Simulation summary

apatite-type Sr5V3O12F by r2SCAN+rVV10 => shear modulus 36 GPa, Young's modulus 93 GPa [measured: Young's modulus = 120 GPa (single crystal)]
(021)-oriented Ti2VPt5 surface in Ibam by r2SCAN => work function 4.77 eV
(211)-oriented Nb4Zn2C surface in Fd-3m by r2SCAN => surface energy 2.31 J/m2
double perovskite La2MgSnO6 by G0W0 with spin-orbit coupling => theoretical band gap 6.54 eV
(01-12)-oriented Sr4Ti3Nb2O15 surface in R-3m by r2SCAN => surface energy 1.08 J/m2
AcPt2In in Pnma by r2SCAN => volume 23.8 Å³/atom
Cu8GeS6 in Pmn21 by HSE06 => formation energy -0.33 eV/atom [measured: formation enthalpy = -425.9 kJ/mol (α, 298 K, EMF)]
(100)-oriented MgCd2S3 surface in Cmc21 by DD-RSH-CAM, as a correction to r2SCAN => electron affinity by DD-RSH-CAM 3.85 eV, ionisation energy by DD-RSH-CAM at the most stable face 7.53 eV